Calculated properties

crystal	symmetry	system	theory	remark	result
phosphorus-doped oxide (PSG) with 1 P per 8 Si (Si32P4O74 cell)	-	reaction Si-O + NH3 → Si-NH2 + H-O of one molecule with one Si-O bond, at one 1.61 Å bond picked as typical, with the attacked Si bonded to 4 O, and the leaving O to 2 Si at an angle of 156° to the bond	transition-state theory on r²SCAN+rVV10	not checked against measurements; the glass is a bond-switching model; rough, as the saddle's unstable mode wasn't resolved; the attacked bond doesn't fully break; a higher saddle may lie on the way; no tunnelling or back reaction	log₁₀ A (pre-exponential factor A in s⁻¹, with zero-point correction, 25 °C) 12.6; log₁₀ k (k in s⁻¹, from the reactant complex, 400 °C) -5.1; lg r at 400 °C (reaction frequency r per bond in s⁻¹, gas uptake equilibrated at 1 bar) -11.3; log₁₀ A (pre-exponential factor A in s⁻¹, with zero-point correction, 400 °C) 11.9; log₁₀ k (k in s⁻¹, from the reactant complex, 900 °C) 1.9; lg r at 900 °C (reaction frequency r per bond in s⁻¹, gas uptake equilibrated at 1 bar) -4.5
Ru(tmm)(CO) adsorbed on Ru(10-11)	-	tmm: trimethylenemethane	optB88-vdW//rev-vdW-DF2	the same calculation in rev-vdW-DF2 missed its lab check	formation energy ΔEf with respect to solid ruthenium and gaseous CH4, H2O and H2 3.61 eV
F adlayer on the Si-terminated Mo5Si3(110) surface	-	1.01 nm² cell	optB88-vdW//rev-vdW-DF2	not checked against measurements	adsorbate formation energy averaged over the layer, 1.0 nm⁻², with the chemical potential set by F2(g) -3.91 eV; adsorbate formation energy averaged over the layer, 4.0 nm⁻², with the chemical potential set by F2(g) -3.86 eV; adsorbate formation energy averaged over the layer, 6.0 nm⁻², with the chemical potential set by F2(g) -3.84 eV; adsorbate formation energy averaged over the layer, 8.0 nm⁻², with the chemical potential set by F2(g) -3.78 eV; adsorbate formation energy averaged over the layer, 9.9 nm⁻², with the chemical potential set by F2(g) -3.75 eV; adsorbate formation energy averaged over the layer, 11.9 nm⁻², with the chemical potential set by F2(g) -3.72 eV
gas-phase dissociation SnMe2⁻ → SnMe + CH3⁻	-	-	ωB97M-V//ωB97X-D3(BJ)	not checked against measurements	dissociation energy (T = 0 K) 3.02 eV
Al(CH3)Cl2 on Al/Sc-terminated Al3Sc(111)	-	-	rev-vdW-DF2	-	nearest-neighbour distance from adsorbate Al to surface Al 2.65 angstrom; d_min(Al–Sc), adsorbate Al to surface Sc 3.15 angstrom; d_min(Cl–Sc), adsorbate Cl to surface Sc 2.63 angstrom; d_min(Cl–Al), adsorbate Cl to surface Al 2.78 angstrom; intramolecular Al–C bond length of the adsorbed species 1.96 angstrom; intramolecular C–H bond length of the adsorbed species 1.10 angstrom
bare (110) face of tungsten	-	reaction C4H11OSi* → CH3* + C3H8OSi* at a full inhibitor layer of methoxytrimethylsilane (bound by SiMe3(OMe) → SiC4H11O* + ½ H2; 2.7 per nm²), 1.48 nm² cell	rev-vdW-DF2//r²SCAN+rVV10	r2SCAN+rVV10 missed its lab check on layers' densities and losses; other bonds change too; some of the layer's molecules broke further as it was packed	energy barrier 1.06 eV
interstitial N at the coincidence interface of B20 CoSi(001) with TiN(001)	-	one solute atom per 0.77 nm², matched at 4:9 surface cells, rotated by 0°, TiN strained by -2.4% and -2.4%	RPBE	the same calculation in r2SCAN missed its lab check; an idealized interface, with no sites tried inside the TiN; the interface was relaxed in a higher electronic state; the host has moments that may be an artifact	Rice-Wang ΔW_sep per solute, solute retained on the cleaved CoSi surface (< 0 embrittling) 0.19 eV
LaNi4Si	Cmmm	r2SCAN structure, axes c < a < b	LAK	-	product of bulk resistivity and electron mean free path for current along a, with constant mean free path 17.3 ×10⁻¹⁶ Ω m²; ρ₀λ product along b (constant mean free path approximation) 10.2 ×10⁻¹⁶ Ω m²; product of bulk resistivity and electron mean free path for current along c, with constant mean free path 11.8 ×10⁻¹⁶ Ω m²; ρλ product (constant mean free path, from the direction-averaged conductivity) 12.5 ×10⁻¹⁶ Ω m²
a-InGaZnO (In:Ga:Zn = 2:1:1)	-	O atom (neighbours Ga at 1.85 Å (which has 4 O), Zn at 1.90 Å (4 O), In at 2.22 Å (4 O), In at 2.32 Å (6 O); 3.49 Å from the defect) at an O vacancy holding one H (charge +1; as H on metal; the missing O was bonded to 1 In and 2 Ga; nearest metals In at 1.9 Å, Ga at 2.4 Å, Ga at 2.7 Å, Zn at 3.2 Å and Zn at 3.3 Å)	LAK on r²SCAN geometries	such values missed their lab check; a learned potential made the glass; the sign means little, as η is near 1	electric quadrupole coupling constant C_Q of the O-17 nucleus 0.56 MHz; quadrupolar asymmetry 0.93
an isolated pair of neutral In and Os atoms	-	lowest electronic state found, spin-unrestricted	scalar-relativistic r²SCAN	-	⟨S²⟩ value at R = 0.9 Å 0.75; ⟨S²⟩ value at R = 1 Å 0.76; ⟨S²⟩ value at R = 1.1 Å 0.82; ⟨S²⟩ value at R = 1.2 Å 0.83; ⟨S²⟩ value at R = 1.3 Å 0.79; ⟨S²⟩ value at R = 1.4 Å 0.77
c-Si	-	nearest-neighbor As_{Si}–Pt_{Si} pair, charge 0, spin 1/2, about Cs symmetry, nucleus: Si with 4 Si at 2.35 to 2.39 Å, 3.79 Å from the atom with the most spin, mean of 2 alike	DD-PBE0 on HSE06 geometries	the isotropic part lacks core polarization	²⁹Si isotropic hyperfine coupling constant -22.6 MHz; ²⁹Si anisotropic hyperfine parameter b (with A∥ = a + 2b) -2.74 MHz
a-InGaZnO (In:Ga:Zn = 4:1:1)	-	O atom (bonded to 2 In and 1 Ga at 1.87 to 2.12 Å), defect-free, quenched sample 3	LAK on r²SCAN geometries	such values missed their lab check; a learned potential made the glass	electric quadrupole coupling constant C_Q of the O-17 nucleus 5.04 MHz
dissociative (e,2e) reaction of gas-phase OsOCl4 leading to neutral OsOCl3 and the Cl⁺ ion	-	-	PBE0-D3(BJ)//ωB97X-D3(BJ)	not checked against measurements	thermodynamic threshold (T = 0 K) 15.31 eV
1,3-CHD_ads → cyclo[CH2CHCHCHCHCH]_ads + H_ads on the (0001) facet of Co	-	chd: 1,3-cyclohexadiene	rev-vdW-DF2	-	C–H distance in the transition state, breaking bond 1.39 angstrom; imaginary frequency of the transition state (magnitude, rigid slab) 658 1/cm; net Bader charge of the adsorbate at the transition state -0.53 e; ZPE difference between transition state and initial state -0.13 eV
amorphous Ga-Zn oxide (Ga:Zn = 2:1)	-	Ga atom (bonded to 4 O at 1.81 to 1.91 Å) (the higher in coupling of 2 such), defect-free, quenched sample 2	r²SCAN with semicore states	such values missed their lab check; a learned potential made the glass	C_Q(⁷¹Ga) 30.4 MHz
structurally rearranged, initially clean (001) face of monoclinic HfO2 that has adsorbed 5.7 HF molecules per square nanometer	-	removal of one surface atom as HfF4(g), 1.05 nm² cell	r²SCAN+rVV10	not checked against measurements; a rebuilt layer, which a real surface needn't reach; an upper bound	E_removal (easiest site found, any ligands from the surface) 5.86 eV
reaction AlH3* + CuI* → AlH3I* + Cu* on Cu(111)	-	-	rev-vdW-DF2	this method missed its lab check; close to its periodic image, so may depend on the cell's size; the barrier may be too low, as DFT didn't follow the whole path; a lower minimum lies just before the saddle; no saddle was found on the path	E_max(proposed path) − ΣE(separately adsorbed reactants) 0.30 eV
B4 OZn	-	Ru_{Zn}, charge +1, spin 5/2, about C3v symmetry, nucleus: Zn with 4 O at 1.95 to 2.02 Å, 3.29 Å from the atom with the most spin, mean of 3 alike	hybrid DFT (HSE06)	the isotropic part lacks core polarization	⁶⁷Zn HFC tensor eigenvalue of least magnitude -0.08 MHz; intermediate-magnitude principal value of the ⁶⁷Zn hyperfine tensor 0.22 MHz; ⁶⁷Zn HFC tensor eigenvalue of greatest magnitude 0.65 MHz
an adlayer of CHC on Si-terminated MnP-type RhSi(011) (axes b < a < c)	-	1.58 nm² cell	rev-vdW-DF2	-	Φ(θ = 0.6 nm⁻²) 4.75 eV; mean Bader charge per adsorbate at 0.6 per nm² -1.68 e; Φ(θ = 2.5 nm⁻²) 4.48 eV; mean Bader charge per adsorbate at 2.5 per nm² -1.69 e; Φ(θ = 3.2 nm⁻²) 4.37 eV; mean Bader charge per adsorbate at 3.2 per nm² -1.43 e
bare Ir(111)	-	Cl atom (in Cl2Ga; bonded to Ga, and to Ir of the surface) of reacted GaCl3 (split into Cl2Ga (on Ir) and Cl (on Ir)), coverage 0.98 per nm²	r²SCAN on r²SCAN+rVV10 geometries	other products may be lower	ground-state q_Bader(Cl) -0.48 e; final-state Bader charge of Cl, including the core-hole charge 0.01 e; gain in QTAIM electron population of the adsorbate due to the core hole (exaggerates the charge transfer) 0.65
(Y, P) co-doped TiO2 in the α-PbO2 structure (1 Y and 1 P on Ti sites per 8 f.u.)	-	lowest arrangement found, stress-free, space group C2	HSE06 on r²SCAN+rVV10 geometries	not checked against measurements; the α-PbO2-type cell is partly reconstructed; the α-PbO2-type cell's phonons weren't tested	calculated band gap 4.7 eV
AlAs(110) clean surface	-	reaction Te (adatom) + As (top layer) → Te (top layer) + As (adatom) (an adatom's exchange into the top layer), 1.36 nm² cell	transition-state theory on HSE06-D3(BJ)//r²SCAN+rVV10	not checked against measurements; a spin crossing wasn't calculated; its electronic state is in doubt	decadic logarithm of the kinetic constant for passing over the barrier, k in s⁻¹, at 400 °C 4.2; decadic logarithm of the kinetic constant for passing over the barrier, k in s⁻¹, at 550 °C 5.8; decadic logarithm of the kinetic constant for passing over the barrier, k in s⁻¹, at 700 °C 6.9
amorphous InGaZnO4 of low density (5.53 g/cm³)	-	Zn atom (bonded to 5 O at 1.95 to 2.19 Å), defect-free, quenched sample 2	DFT (r2SCAN)	such values missed their lab check; a learned potential made the glass	⁶⁷Zn C_Q -19.4 MHz; quadrupolar asymmetry 0.07
reaction CH2NH2* → CH2NH* + H* on Si-terminated ZrSi2(021) (axes c < a < b)	-	-	harmonic transition-state theory on rev-vdW-DF2	this method missed its lab check on barriers	log10(kf/s⁻¹) at 200 °C 1.5; log10(kf/s⁻¹) at 300 °C 3.5; log10(kf/s⁻¹) at 400 °C 5.0; log10 of the reverse rate coefficient in s⁻¹ per surface site at 300 °C, for unit coverages of the reacting species 3.2